trigonal Li$_{2}$ZrF$_{6}$, (10-11) slab, 12.6 Å film
functional: r²SCAN+rVV10
theoretical bandgap energy: 7.04 eV

rhombohedral Pt$_{2}$CuZn (R-3m), (11-20) slab, 4.1 Å film
functional: r²SCAN+SOC
theoretical bandgap energy: 0.00 eV

monoclinic HfZrS$_{3}$Te (Pm), two-dimensional structure, 2 layers
functional: HSE06+D3
theoretical bandgap energy: 0.54 eV

Al5P2As2Sb (R3m), (11-20) surface, 4.0 Å film
functional: HSE
theoretical bandgap energy: 2.63 eV

Co$_{2}$Pt, (001)-oriented film, about 11 Å thick, with Rh for the outermost Co
functional: HSE
theoretical bandgap energy: 0.00 eV

orthorhombic NbWB (Cmcm), (001) slab, 4.7 Å film
functional: MGGAC
theoretical bandgap energy: 0.00 eV

monoclinic Ca$_{2}$HgBr$_{6}$ (C2/m), two-dimensional structure, 1 layer
functional: HSE12s+SOC
theoretical bandgap energy: 3.56 eV

TiVCrMn (P4mm), (110) surface, 6.1 Å film
functional: GGA-PBEsol
remark: doubtful
theoretical bandgap energy: 0.00 eV

hexagonal MgNi (P6$_{3}$/mmc), (10-10) slab, 8.6 Å film
functional: r²SCAN+rVV10
theoretical bandgap energy: 0.00 eV

orthorhombic Rb$_{2}$KOCl (Cmcm), (110) slab, 15.8 Å film
functional: HSE
theoretical bandgap energy: 1.77 eV

tetragonal CuAg$_{2}$InTiSe$_{4}$ (P-42m)
functional: rMS-RPBEl
theoretical bandgap energy: 1.31 eV

L12 Pt3Ag (Pm-3m)
functional: HSEsol
theoretical bandgap energy: 0.00 eV

rhombohedral Zr$_{2}$GaC (R3m)
functional: HSE
theoretical bandgap energy: 0.00 eV

rhombohedral NaYSSe (R3m), (11-20) slab, 8.0 Å film
functional: HSE
theoretical bandgap energy: 3.19 eV

tetragonal FeNi$_{5}$ (P4/mmm), (101) slab, 11.9 Å film
functional: HSEsol
theoretical bandgap energy: 0.00 eV

monoclinic Sr$_{2}$N$_{2}$Cl (C2/c)
functional: HSE
theoretical bandgap energy: 0.00 eV